Q: What does PBEsol give for a (101) slab of Nb4CrSi3 (thickness: approx. 9 Å)?
A: The WF is 4.20 eV.

Task: estimate the PBEsol result for the (110) surface of Ti3Rh2Pd (P4/mmm) (8.2 Å film).
Answer: WF 4.27 eV

Task: estimate the LDA result for an isolated sheet of monoclinic VPtSSe3 (Cm, no. 8) (2 layers thick) (remark: doubtful).
Answer: WF 5.13 eV

Task: estimate the rMS-RPBEl result for the (100) tetragonal BaMg2AuSi surface (I4mm, no. 107) (4.5 Å thick layer).
Answer: WF 2.34 eV

Task: estimate the HSE06 result for the (10-10) surface of YRu2 (P63/mmc) (4.5 Å film).
Answer: WF 3.02 eV

Q: What does r2SCAN+SOC give for the (10-10) surface of Ca2Pd (P-62m) (20.5 Å film)?
A: The WF is 2.68 eV.

Q: What does r2SCAN give for the (10-10) hexagonal CuIn6Sb2 surface (P-62m, no. 189) (6.8 Å thick layer)?
A: The WF is 4.24 eV.

Q: What does LDA give for the (110) cubic NpSe surface (Fm-3m, no. 225) (6.0 Å thick layer)?
A: The WF is 3.11 eV.

Task: estimate the rVV10 result for a sheet of Pd5SnTe2 (I4/mmm) (1 layer) (remark: doubtful).
Answer: WF 4.49 eV

Task: estimate the PBEsol result for the (001) surface of Fe6PtNi2 (C2/m) (10.5 Å film).
Answer: WF 4.55 eV

Q: What does r2SCAN+SOC give for the (010) monoclinic Y5HfP6 surface (C2/m, no. 12) (17.6 Å thick layer)?
A: The WF is 3.16 eV.

Task: estimate the r2SCAN result for the (11-20) trigonal PdAu3Sn6 surface (P3m1, no. 156) (9.0 Å thick layer).
Answer: WF 4.47 eV

Task: estimate the LDA result for a (0001) slab of Fe2Co2Ge (ca. 12 Å thick, in the ordered crystal's own setting).
Answer: WF 4.46 eV

Q: What does optB88-vdW give for the (100) tetragonal RhPtNi2 surface (I-4m2, no. 119) (7.3 Å thick layer)?
A: The WF is 5.20 eV.

Q: What does r2SCAN+SOC give for the (110) cubic Fr3Bi surface (Fm-3m, no. 225) (13.3 Å thick layer)?
A: The WF is 1.96 eV.

Task: estimate the r2SCAN result for the (100) tetragonal Mn2Fe5Co surface (I4mm, no. 107) (9.8 Å thick layer) (remark: doubtful).
Answer: WF 4.43 eV

Task: estimate the PBEsol result for the (100) tetragonal TiNbSb surface (I4mm, no. 107) (7.0 Å thick layer).
Answer: WF 3.85 eV

Q: What does HSE06 give for the (100) tetragonal LaYSbO2 surface (I4mm, no. 107) (3.9 Å thick layer)?
A: The WF is 4.00 eV.

Task: estimate the HLE17 result for the (110) cubic VIrAl2 surface (Fm-3m, no. 225) (8.5 Å thick layer) (remark: doubtful).
Answer: WF 5.13 eV

Q: What does MS-PBEl give for a (001) film of Ta3Mo4 (about 11 Å thick ({100} on the underlying cubic axes), with Nb for the outermost Mo)?
A: The WF is 3.91 eV.

Task: estimate the PBEsol result for the (11-20) trigonal MgLaPt2Al2 surface (P-3m1, no. 164) (8.8 Å thick layer).
Answer: WF 4.06 eV

Q: What does PBEsol give for the (110) tetragonal Ti3TaRu4 surface (P4/mmm, no. 123) (4.3 Å thick layer) (remark: doubtful)?
A: The WF is 4.41 eV.

Task: estimate the r2SCAN result for the (100) tetragonal YPd5Al2 surface (I4/mmm, no. 139) (4.1 Å thick layer).
Answer: WF 4.14 eV

Q: What does r2SCAN give for the (100) monoclinic Sb5Se5S2 surface (C2/m, no. 12) (19.7 Å thick layer)?
A: The WF is 4.45 eV.